Computed values

| formula | space group | system | method | remark | result |
|---|---|---|---|---|---|
| hafnium oxide | Pca21, #29 | Sn_i defect, in the lowest-energy configuration along its migration path | r2SCAN | depends on the cell's size; not checked against measurements | minimum principal component of the elastic dipole tensor, charge state +4, Fermi level at the valence band maximum (positive for expansion) 28.2 eV; elastic dipole P_mid (intermediate eigenvalue, positive for outward expansion of the crystal), charge +4, E_F = VBM 37.3 eV; P_max(q = +4, E_F = E_VBM), largest eigenvalue of the elastic dipole tensor (positive = expansion) 59.9 eV |
| 4H-silicon carbide | - | In_Si defect, most stable geometry for each charge state | HSE06 | not checked against measurements | lowest principal value of the force dipole tensor at defect charge q = 0 (positive when it dilates the crystal) 10.0 eV; second-largest principal component of the elastic dipole tensor for charge state 0 (positive if the defect expands the lattice) 17.1 eV; maximum eigenvalue of the elastic dipole tensor P_ij for q = 0 (positive = expansive) 17.5 eV |